Computed values

Crystal  Case  Functional  Remark  Net s spin on the atom (in its PAW sphere) [electrons]  Net p spin on the atom (in its PAW sphere) [electrons]  Net d spin on the atom (in its PAW sphere) [electrons]
amorphous Ga2O3  Ga atom (neighbours O at 1.84, 1.85, 1.89 and 1.99 Å; nearest metal Ga at 2.69 Å; 2.05 Å from the defect) at an O vacancy holding one H (charge 0; as H on metal; the missing O was bonded to 3 Ga; nearest metals Ga at 1.8 Å, Ga at 2.0 Å, Ga at 2.1 Å, Ga at 3.2 Å and Ga at 3.4 Å)  LAK on r2SCAN geometries  a learned potential made the glass; this form is never the stable one in HSE06  0.024  0.029  0.017
amorphous In-Ga oxide (In:Ga = 1:2)  Ga atom (neighbours O at 1.79, 1.84, 1.86 and 1.94 Å; nearest metal Ga at 2.83 Å; 4.41 Å from the defect) at an O vacancy (charge +1; the missing O was bonded to 2 In and 2 Ga; nearest metals Ga at 1.7 Å, In at 2.0 Å, In at 2.4 Å, Ga at 2.5 Å and Ga at 3.4 Å)  r2SCAN  a learned potential made the glass; this form is never the stable one in HSE06  0.003  0.003  0.000